Computed values

transition-state theory on RPBE//r²SCAN+rVV10 gives the reaction AsH2C(CH3)3(g) → AsHC(CH3)3* + H* (dissociative adsorption) at neighbouring atoms of two dimers in one row (bare Si and bare Si) on clean (001) surface of silicon with 2×1 periodicity (2.36 nm² cell) (remark: r2SCAN+rVV10 missed its lab check on barriers; the path was followed in a higher electronic state) a common logarithm of the rate constant in s⁻¹ for the adsorbed reactant to cross the barrier at 400 °C of 11.4, a common logarithm of the rate constant in s⁻¹ for the adsorbed reactant to cross the barrier at 600 °C of 11.8, a common logarithm of the rate constant in s⁻¹ for the adsorbed reactant to cross the barrier at 800 °C of 12.0 and a common logarithm of the rate constant in s⁻¹ for the adsorbed reactant to cross the barrier at 1000 °C of 12.1.
transition-state theory on rev-vdW-DF2//r²SCAN+rVV10 predicts that the reaction SiH2Cl* + H* → SiH2* + HCl(g) (elimination from an adsorbed fragment; the group's Cl leaves with the other site's H, and its Si atom bonds to that site) at neighbouring atoms of two dimers in one row (Ge-SiH2Cl and Ge-H) on otherwise H-covered Si(001)-2×1 (2.36 nm² cell) (remark: not checked against measurements) has a decadic logarithm of the kinetic constant in 1/s from the starting configuration of the reaction path at 400 °C of -4.5, a decadic logarithm of the kinetic constant in 1/s from the starting configuration of the reaction path at 600 °C of -0.4, a decadic logarithm of the kinetic constant in 1/s from the starting configuration of the reaction path at 800 °C of 2.1 and a decadic logarithm of the kinetic constant in 1/s from the starting configuration of the reaction path at 1000 °C of 3.9.
transition-state theory on HSE06-D3(BJ)//r²SCAN+rVV10 with a CCSD(T) cluster correction predicts that the etch step (*O)3TiF + HF(g) + H2O(g) → (*O)2TiF2···*OH + H2O(g) (HF adding across the Ti-O back bond, with H2O as the proton's relay; Ti in place of the reacting Si atom) on single-silanol-terminated (101) surface of α-cristobalite SiO<sub>2</sub> with a hydroxyl density of 4.9 nm⁻² (1.63 nm² cell) (remark: r2SCAN+rVV10 missed its lab check on barriers; a lower adsorbed state, with the proton already passed, may exist; the products lie above the transition state) has a log10 of the rate constant in s⁻¹ for passage from the adsorbed state through the TS at 25 °C of 7.9, a log10 of the rate constant in s⁻¹ for passage from the adsorbed state through the TS at 250 °C of 9.8 and a log10 of the rate constant in s⁻¹ for passage from the adsorbed state through the TS at 600 °C of 10.9.